First-principles data

S (space group P2$_{1}$/c, No. 14) (ε$_{biax}$ = +1% in the (010) plane) was studied in r2SCAN+D3(BJ) (remark: doubtful), where its electron effective mass equals 1.60 m_e.